* zinc-blende CdS [F-43m]: PBE+D3 isotropic shear modulus μ (Hill approximation) 16.65 GPa, Hill Young's modulus EH 45.71 GPa, single-crystal elastic constant C11 71.66 GPa, single-crystal elastic constant C12 53.99 GPa, single-crystal elastic constant C44 25.41 GPa, Poisson's ratio from the Hill-averaged bulk and shear moduli 0.373; vs measured: CdS (P63mc): shear modulus = 15 GPa, Young's modulus = 41 GPa (polycrystal, 298 K), Poisson's ratio = 0.38
* Pt10In2AsP [Pmmm]: PET-OMat-S (machine-learned potential) isotropic shear modulus μ (Hill approximation) 57.02 GPa, Hill Young's modulus EH 155.6 GPa, highest phonon frequency at q = 0 for the cell used in the calculation 305.3 cm⁻¹
* CsKTeCl6 [F-43m]: PET-OMAD-S+D3(BJ) (machine-learned potential) isotropic shear modulus μ (Hill approximation) 8.91 GPa, Hill Young's modulus EH 22.72 GPa, highest phonon frequency at q = 0 for the cell used in the calculation 294.8 cm⁻¹
* Fe5Co2Ni3 [P2/m]: EAM (force field) isotropic shear modulus μ (Hill approximation) 47.62 GPa, Hill Young's modulus EH 128.4 GPa, Poisson's ratio from the Hill-averaged bulk and shear moduli 0.348, isotropic aggregate VP 4.935 km/s, polycrystalline transverse sound velocity 2.384 km/s, Debye temperature ΘD from the average sound velocity 354.9 K
* InGaSbP [R3m]: PBE (remark: doubtful) isotropic shear modulus μ (Hill approximation) 26.26 GPa, Hill Young's modulus EH 67.26 GPa, single-crystal elastic constant C11 88.73 GPa, single-crystal elastic constant C12 39.34 GPa, single-crystal elastic constant C13 24.74 GPa, single-crystal elastic constant C33 104.4 GPa
* In3Ga3P5Sb [Pm]: PET-OMat-S (machine-learned potential) isotropic shear modulus μ (Hill approximation) 33.47 GPa, Hill Young's modulus EH 84.43 GPa, highest phonon frequency at q = 0 for the cell used in the calculation 325.5 cm⁻¹, Poisson's ratio from the Hill-averaged bulk and shear moduli 0.261, empirical-model Hv 5.053 GPa, isotropic aggregate VP 4.750 km/s
* TiCuAl4 [I4/mmm]: PET-OMAD-S (machine-learned potential) isotropic shear modulus μ (Hill approximation) 37.31 GPa, Hill Young's modulus EH 97.03 GPa, single-crystal elastic constant C11 91.95 GPa, single-crystal elastic constant C12 73.77 GPa, single-crystal elastic constant C13 58.49 GPa, single-crystal elastic constant C33 182.1 GPa
* Al6AsPN4 [Cm]: MACE-MPA-0 (machine-learned potential) isotropic shear modulus μ (Hill approximation) 59.05 GPa, Hill Young's modulus EH 155.7 GPa, highest phonon frequency at q = 0 for the cell used in the calculation 625.6 cm⁻¹, mixing energy relative to Al3PN2 and Al3AsN2 in the Cmc21 structure 5.414 meV/atom, Poisson's ratio from the Hill-averaged bulk and shear moduli 0.318, isotropic aggregate VP 8.187 km/s
* KPbP [Imma]: PET-OMat-S (machine-learned potential) isotropic shear modulus μ (Hill approximation) 13.63 GPa, Hill Young's modulus EH 35.54 GPa, highest phonon frequency at q = 0 for the cell used in the calculation 122.4 cm⁻¹, Poisson's ratio from the Hill-averaged bulk and shear moduli 0.303, isotropic aggregate VP 3.018 km/s, polycrystalline transverse sound velocity 1.603 km/s
* Co3NiSi8 [Pm-3m]: PET-OMat-S (machine-learned potential) isotropic shear modulus μ (Hill approximation) 59.77 GPa, Hill Young's modulus EH 159.5 GPa, mixing energy relative to NiSi2 and CoSi2 in the Fm-3m structure -24.18 meV/atom
* Hf3C2N [I4/mmm]: MACE-MPA-0 (machine-learned potential) isotropic shear modulus μ (Hill approximation) 203.9 GPa, Hill Young's modulus EH 497.4 GPa, single-crystal elastic constant C11 565.5 GPa, single-crystal elastic constant C12 174.9 GPa, single-crystal elastic constant C13 148.8 GPa, single-crystal elastic constant C33 588.5 GPa
* Na3LiBr2Cl2 [Cmm2]: PBE isotropic shear modulus μ (Hill approximation) 3.58 GPa, Hill Young's modulus EH 10.02 GPa, highest phonon frequency at q = 0 for the cell used in the calculation 293.1 cm⁻¹, mixing energy relative to Na3LiBr4 and Na3LiCl4 in the P-43m structure 2.893 meV/atom, Poisson's ratio from the Hill-averaged bulk and shear moduli 0.399, isotropic aggregate VP 3.193 km/s
* Ga6As2PSb3 [P31m]: MACE-MPA-0 (machine-learned potential) isotropic shear modulus μ (Hill approximation) 29.40 GPa, Hill Young's modulus EH 75.03 GPa, highest phonon frequency at q = 0 for the cell used in the calculation 331.9 cm⁻¹, mixing energy relative to Ga2AsSb and Ga2PSb in the P3m1 structure -6.344 meV/atom
* Sn3CSi8 [C222]: PET-OMat-S (machine-learned potential) isotropic shear modulus μ (Hill approximation) 42.42 GPa, Hill Young's modulus EH 107.6 GPa, highest phonon frequency at q = 0 for the cell used in the calculation 606.7 cm⁻¹, mixing energy relative to SnSi2 and CSi2 in the I41/amd structure 73.30 meV/atom
* Ga5As4Sb [Imm2]: PBEsol isotropic shear modulus μ (Hill approximation) 38.75 GPa, Hill Young's modulus EH 96.84 GPa
* In4Ga2P3As3 [Cm]: PET-OMat-S+D3(BJ) (machine-learned potential) isotropic shear modulus μ (Hill approximation) 30.86 GPa, Hill Young's modulus EH 79.35 GPa, Poisson's ratio from the Hill-averaged bulk and shear moduli 0.285, empirical-model Hv 4.661 GPa, isotropic aggregate VP 4.516 km/s, polycrystalline transverse sound velocity 2.475 km/s
* ZrCo6Si2Ge4 [P-6m2]: PET-OMat-S (machine-learned potential) isotropic shear modulus μ (Hill approximation) 102.6 GPa, Hill Young's modulus EH 258.3 GPa, highest phonon frequency at q = 0 for the cell used in the calculation 392.8 cm⁻¹, mixing energy relative to ZrCo6Ge6 and ZrCo6Si6 in the P6/mmm structure -0.229 meV/atom, Poisson's ratio from the Hill-averaged bulk and shear moduli 0.258, isotropic aggregate VP 6.327 km/s
* Al5Ga3Te2Se3S3 [P3m1]: PET-OMat-S+D3(BJ) (machine-learned potential) isotropic shear modulus μ (Hill approximation) 18.56 GPa, Hill Young's modulus EH 46.33 GPa, single-crystal elastic constant C11 88.13 GPa, single-crystal elastic constant C12 21.89 GPa, single-crystal elastic constant C13 10.93 GPa, single-crystal elastic constant C33 38.03 GPa
* RhNiAl2 [P4/mmm]: PET-OMat-S (machine-learned potential) isotropic shear modulus μ (Hill approximation) 73.53 GPa, Hill Young's modulus EH 193.1 GPa, single-crystal elastic constant C11 240.1 GPa, single-crystal elastic constant C12 125.3 GPa, single-crystal elastic constant C13 152.9 GPa, single-crystal elastic constant C33 208.6 GPa
* CsNaF2 [R-3m]: PET-MAD-S 1.6+D3(BJ) (machine-learned potential) isotropic shear modulus μ (Hill approximation) 14.17 GPa, Hill Young's modulus EH 37.53 GPa, single-crystal elastic constant C11 49.49 GPa, single-crystal elastic constant C12 29.79 GPa, single-crystal elastic constant C13 24.99 GPa, single-crystal elastic constant C33 61.40 GPa
* SnSi2Ge [Fmm2]: r²SCAN isotropic shear modulus μ (Hill approximation) 38.89 GPa, Hill Young's modulus EH 97.91 GPa, Poisson's ratio from the Hill-averaged bulk and shear moduli 0.259, empirical-model Hv 5.872 GPa, isotropic aggregate VP 5.444 km/s, polycrystalline transverse sound velocity 3.105 km/s
* Ta5NbC6 [C2/m]: PET-OMAD-S (machine-learned potential) isotropic shear modulus μ (Hill approximation) 153.5 GPa, Hill Young's modulus EH 393.8 GPa, Poisson's ratio from the Hill-averaged bulk and shear moduli 0.282, isotropic aggregate VP 6.123 km/s, polycrystalline transverse sound velocity 3.371 km/s, Debye temperature ΘD from the average sound velocity 503.6 K
* CdInAlO4 [R3m]: SevenNet-0+D3(BJ) (machine-learned potential) isotropic shear modulus μ (Hill approximation) 31.61 GPa, Hill Young's modulus EH 88.76 GPa, single-crystal elastic constant C11 198.0 GPa, single-crystal elastic constant C12 117.2 GPa, single-crystal elastic constant C13 127.4 GPa, single-crystal elastic constant C33 263.0 GPa
* Sn2Si3Ge11 [Pm]: SevenNet-l3i5 (machine-learned potential) isotropic shear modulus μ (Hill approximation) 26.35 GPa, Hill Young's modulus EH 68.64 GPa, highest phonon frequency at q = 0 for the cell used in the calculation 335.3 cm⁻¹, mixing energy relative to Sn5Ge11 and Si5Ge11 in the Pm structure 27.98 meV/atom, Poisson's ratio from the Hill-averaged bulk and shear moduli 0.302, empirical-model Hv 3.979 GPa